Simulation summary

LiMnNi<sub>2</sub> in No. 225, fixed MnPd<sub>2</sub>Li cell / PBEsol+DMFT / largest long-lived d-shell local moment in the paramagnetic state 3.766 Bohr magnetons / largest instantaneous d-shell magnetic moment 3.869 Bohr magnetons
Nb2MnRu3 in P4/mmm / WC (remark: not the ground state) / DOS near E<sub>F</sub> (about ±0.2 eV) 0.659 states/eV per atom / spin polarization near E<sub>F</sub> 13.01 % / maximum local spin moment 3.430 Bohr magnetons
Bi<sub>10</sub>La<sub>6</sub>NbTi in No. 162, (0001)-plane biaxial strain: +0.5% / r2SCAN / volume 30.2 Å3/atom
BiNaRb<sub>2</sub> in No. 194, fixed K<sub>2</sub>NaBi cell / r2SCAN / calculated bandgap energy 0.48 eV
Co<sub>2</sub>Mo<sub>3</sub>Ni in No. 187, fixed Mo<sub>3</sub>Ru<sub>2</sub>Ni cell / HSE06 / magnetic moment 0.59 Bohr magnetons per atom
AgMgY<sub>2</sub> in No. 123 / rSCAN / DOS near E<sub>F</sub> (about ±0.2 eV) 0.919 states/eV per atom / mean Fermi speed 3.014 10⁵ m/s
Ga<sub>2</sub>NbO<sub>4</sub> in No. 74 / r2SCAN / mass density 6.251 g/cm³ / mean nearest-neighbour (NN) spacing 1.977 Å / lattice constant a 5.587 Å / unit-cell edge length b 6.349 Å / cell length c 8.879 Å / mean bond length between the Nb site and its 6 nearest neighbours 2.178 Å
As<sub>4</sub>Ga<sub>3</sub>In<sub>3</sub>P<sub>2</sub> in No. 156 / PBEsol / bulk modulus K 64 GPa
GdSH in P4/nmm, at 6 GPa / PBEsol / change in cell volume -5.888 %
O<sub>8</sub>SnTi<sub>3</sub> in No. 3, [100] axis strained uniaxially by -0.75% / r²SCANh / calculated bandgap energy 3.69 eV
CaCuFeGe2 in I-4m2, +1.2% biaxial strain in the (001) plane / PBEsol (remark: not the ground state) / lattice constant a 4.104 Å / cell length c 10.12 Å / mass density 5.939 g/cm³ / mean nearest-neighbour (NN) spacing 2.554 Å / shortest bond length from Ca to its first coordination sphere 3.174 Å / distance from Ca to its farthest first-shell neighbor 3.257 Å
AgMn<sub>2</sub>Nb<sub>3</sub> in No. 123 / r2SCAN / DOS near E<sub>F</sub> (about ±0.2 eV) 0.631 states/eV per atom / Voigt–Reuss–Hill shear modulus 74.56 GPa / Hill-averaged Young's modulus 196.8 GPa / stiffness matrix element C11 331.5 GPa / stiffness matrix element C12 117.0 GPa / stiffness matrix element C13 126.5 GPa
BrC<sub>2</sub>CsN<sub>2</sub>Pd in No. 139, at a pressure of 2 GPa / HSE06 / lattice constant a 7.160 Å / cell length c 12.82 Å / mass density 3.752 g/cm³ / mean nearest-neighbour (NN) spacing 1.907 Å / shortest bond length from C to its first coordination sphere 1.154 Å / distance from C to its farthest first-shell neighbor 1.154 Å
CrRh<sub>2</sub> in No. 139 / HSE06 / volume 12.8 Å3/atom
HfMo<sub>5</sub> in No. 65 / PET-OMat-S (machine-learned potential) / Voigt–Reuss–Hill shear modulus 87.96 GPa / Hill-averaged Young's modulus 232.4 GPa / ν<sub>H</sub> 0.321 / polycrystalline P-wave velocity 5.497 km/s / polycrystalline shear wave velocity 2.822 km/s / Θ<sub>D</sub> (elastic) 369.7 K
CsPdRbSi<sub>2</sub> in No. 156 / r2SCAN / bulk modulus K 19 GPa
AsGa<sub>4</sub>NP<sub>2</sub> in No. 156, at a pressure of 7.5 GPa / PBEsol / volume 17.2 Å3/atom
CrO<sub>4</sub>Rb<sub>3</sub> in No. 121 / MGGAC / magnetic moment 0.12 Bohr magnetons per atom
C<sub>4</sub>H<sub>12</sub>Cl<sub>2</sub>CoN<sub>20</sub> in No. 104, at a pressure of 4 GPa / HSE06 / magnetic moment 0.03 Bohr magnetons per atom
CHfSiW in No. 160 / MACE-MPA-0 (machine-learned potential) / E<sub>form</sub> -0.35 eV per atom
TiZr2C2 in Immm, on the lattice of HfZr2C2 / SevenNet-0 (machine-learned potential) / Voigt–Reuss–Hill shear modulus 61.60 GPa / Hill-averaged Young's modulus 157.8 GPa / ν<sub>H</sub> 0.281 / polycrystalline P-wave velocity 6.135 km/s / polycrystalline shear wave velocity 3.386 km/s / Θ<sub>D</sub> (elastic) 448.4 K
BiCu<sub>6</sub>Pd<sub>2</sub>Sb in No. 187, fixed Cu<sub>6</sub>In<sub>2</sub>BiSb cell / WC (remark: doubtful: the k-mesh, or the interpolation on it, may be too coarse) / DOS near E<sub>F</sub> (about ±0.2 eV) 0.381 states/eV per atom
spinel zinc gallate, [001] axis strained uniaxially by +0.8% / HSE06 / mass density 6.113 g/cm³ / mean nearest-neighbour (NN) spacing 1.986 Å / shortest bond length from Zn to its first coordination sphere 1.984 Å / distance from Zn to its farthest first-shell neighbor 1.984 Å / mean lateral strain ε<sub>lat</sub> -0.264 % [experiment: unstrained ZnGa2O4 (Fd-3m): density 6.15 g/cm³]
AuFePt<sub>6</sub> in No. 123 / WC (remark: doubtful) / DOS near E<sub>F</sub> (about ±0.2 eV) 0.899 states/eV per atom / spin polarization near E<sub>F</sub> -12.58 %